Simulation summary

Formula, Symmetry, Case, Method, Remark, Result
HgZnTe2, #160, -, DFT (LDA), -, V/N 30.3 Å3/atom
Zn2SeTe, P3m1, "-1.5% biaxial strain in the (11-20) plane, other dimensions held", PBE+D3, without LO-TO splitting, maximum zone-center phonon frequency (no LO-TO splitting) 237 cm^-1